First-principles data

With r²SCAN ΔSCF, we obtain for an N atom (bonded to 5 Ta at 2.17 to 2.32 Å; in the electrode's outer plane) in a stack of TaN(001)/a-Al2O3/TaN(001) (+4.8 O/nm²) (remark: atoms' shifts narrowly missed their lab check; one small model of the interface; the stack has a lower, rebuilt form) a N 1s BE (vs. EF, calibrated to one measured line) of 397.47 eV and a N 1s CLS vs. mean BE inside the electrode of -0.68 eV.
Calculations on gaseous AlF2I (name: difluoroiodoaluminium) with ωB97X-D3(BJ) yield a Hirshfeld atomic charge of Al of 0.67 e, a Hirshfeld atomic charge of each F of -0.29 e and a Hirshfeld atomic charge of I of -0.09 e.
Calculations on N on O's site in amorphous Ga-Zn oxide (Ga:Zn = 1:2) (at an O site originally bonded to Ga at 1.89 Å, Zn at 1.96 Å, Zn at 2.01 Å, Zn at 2.02 Å, Fermi level at the conduction band minimum, against ½N2 and ½O2) with HISS (remark: a learned potential made the glass; not checked against measurements, and a related check on crystals missed; one site in one model) yield a formation energy in charge state +1 of 5.97 eV and a formation energy in charge state -1 of 3.54 eV.
With RPBE//r²SCAN+rVV10, we obtain for H2 adsorbed on a full inhibitor layer of bis(dimethylamino)dimethylsilane (bound by SiMe2(NMe2)2 → SiC4H12N* + C2H6N*; 1.1 per nm²) on clean TiN (100) facet (in-plane cell area 1.78 nm²) (remark: r2SCAN+rVV10 missed its lab check on layers' densities and losses) a molecular adsorption energy (negative if bound) of 0.33 eV.
Calculations on Pca2₁ Hf0.5Zr0.5O2 with 18.8% La on cation sites, compensated by vacancies on 4.69% of O sites (zero external stress, one Hf13Zr13La6O61 SQS supercell, one domain, index 1 for the long axis and 3 for the polar axis, pointing along P relative to fluorite) with DFT (LDA) (remark: not checked against measurements) yield a piezoelectric stress constant e31 of -0.16 C m⁻², a piezoelectric stress constant e32 of -0.31 C m⁻², a piezoelectric stress constant e15 of 0.12 C m⁻² and a piezoelectric stress constant e24 of 0.76 C m⁻².
Calculations on the aqueous-phase reaction of Si(CH3)3(OSiH3) with H2SO4 to form Si(CH3)3(OS(O)2(OH)) and SiH3(OH) (undissociated species, c = 1 mol/L, pure H2O as implicit solvent only) with ωB97M-V/SMD//B3LYP-D4 (remark: checked against only a few measurements) yield a reaction Gibbs energy ΔrG at 25 °C of -4.0 kJ/mol and an Eel(products) − Eel(reactants) of -6.0 kJ/mol.
With BEEF-vdW on rescaled rev-vdW-DF2 geometries, we obtain for one titanium atom incorporated on the nickel sublattice of NiSi at 0.5 Å below the Ni/Si-terminated (111) face (cell edges b₀ < a₀ < c₀, Ti sits off the site in the optimized structure) (remark: the same calculation in rev-vdW-DF2 missed its lab check on pure metals; a host atom moved far off its site; metastable, as a structure with a displaced host atom lies lower) a ΔE for host + Ti(s) → host with Ti replacing one Ni + Ni(s, ferromagnetic) of 0.25 eV and a segregation energy relative to the equivalent site 4.0 Å below the surface (negative if this site is favored) of -0.80 eV.
With one-shot HSE06 on r²SCAN+rVV10 orbitals and geometries, we obtain for a vacuum-separated Hf0.5Zr0.5O2 (100) slab containing 8 cation planes and constructed from the tetragonal structure (space group P42/nmc) (Miller indices referred to a 3.6 × 3.6 × 5.2 Å cell, alternating Hf and Zr planes, 5 H2O adsorbed per 37 Å² cell on each surface) (remark: the same calculation in r2SCAN+rVV10 missed its lab check; rough, as the bare film leaves this phase) a [E(slab + n H2O) − E(bare slab) − n E(H2O)]/n of -0.819 eV.
Calculations on a substitutional K impurity at the W site in 2H-tungsten(IV) selenide (dopant-favourable growth limit, (Δμ_K, Δμ_W) = (-2.35, -1.76) eV with respect to the elements) with r²SCAN+rVV10 with HSE06 band edges (remark: not converged with the cell's size; not checked against measurements) yield a defect formation energy of the +1 charge state for EF at the valence band edge of 6.05 eV and a defect formation energy of the 0 charge state for EF at the valence band edge of 6.02 eV.
With ωB97M-V//PBE0-D3(BJ), we obtain for the gas-phase reaction cyclo[CH(CH(CH3)2)CH2CH2CH(CH3)CH2CH2] → cyclo[CH(CH(CH3)2)CH2CH2CH(CH3)CHCH] + H2 (remark: not checked against measurements) a heat of reaction, ΔH, at 298 K of 118.4 kJ/mol.
With r²SCAN with half a core hole, we obtain for an O atom (neighbours Ga at 1.78 Å (which has 3 O), Ga at 1.90 Å (4 O), In at 2.26 Å (5 O); 2.83 Å from the defect) at an O vacancy (charge +2; the missing O was bonded to 1 In, 1 Ga and 2 Zn; nearest metals In at 2.2 Å, Ga at 2.4 Å, Zn at 2.4 Å, Zn at 2.5 Å and In at 3.6 Å) in InGaZnO4 quenched into the amorphous state at 270 K ps⁻¹ (remark: such values missed their lab check; a learned potential made the glass) a ΔE_onset (O K-edge XAS, relative to the same atom without the defect) of -0.85 eV and an O K-edge NEXAFS centroid shift referenced to the same atom without the defect of -0.23 eV.
With r²SCAN molecular dynamics, we obtain for one impact of a neutral 25 eV Ar atom on monolayer of MoS2 (incident along the normal, on a line that passes 1.44 Å from S at the top and 1.89 Å from S at the top, slab at 0 K, depths below the host's highest atom, negative above it) (remark: one trajectory, not a mean) an instantaneous projectile kinetic energy (t = 77.1 fs) of 0.07 eV, an instantaneous projectile kinetic energy (t = 155 fs) of 1.43 eV, an instantaneous projectile kinetic energy (t = 187.5 fs) of 5.93 eV, an instantaneous projectile kinetic energy (t = 199.2 fs) of 6.85 eV and an instantaneous projectile kinetic energy (t = 221.5 fs) of 7.12 eV.
Calculations on glide on (110) with slip vector 1/2[1-10] in ZrN (zirconium(III) nitride) [Fm-3m, no. 225] with DFT-r2SCAN (remark: not checked against measurements) yield a γus (normal relaxation only) of 1407 mJ/m², a u_max/u_slip on the γ-line, with relaxation only perpendicular to the slip plane of 0.37 and an ideal shear strength (atoms relaxed only normal to the slip plane) of 22.46 GPa.
Calculations on H2 on the Al/Ni-terminated (110) surface of NiAl at an initial Cl coverage of 7.5 atoms nm⁻² (slab cell with a surface area of 0.94 nm²) with RPBE//rev-vdW-DF2 (remark: the same calculation in rev-vdW-DF2 missed its lab check on clean surfaces) yield an adsorption energy (negative values indicate binding) of 0.05 eV.
Calculations on the reaction TiBr4(g) + 7/2 [AlI3]2(g) + 13/2 H2(g) → Al3Ti(s) + 4 AlBrI2(g) + 13 HI(g) with CCSD(T) with measured sublimation enthalpies and rev-vdW-DF2's formation energy of the solid yield a reaction enthalpy ΔH at T = 298 K of 14.62 eV.
Calculations on the gas-phase reaction MgCp(OEt) → MgCp + OEt with a collision-limit estimate on ωB97M(2)//PBE0-D3(BJ) (remark: not checked against measurements) yield a log10 k∞ (s⁻¹), upper bound, 200 °C of -24.2, a log10 k∞ (s⁻¹), upper bound, 300 °C of -16.7 and a log10 k∞ (s⁻¹), upper bound, 400 °C of -11.5.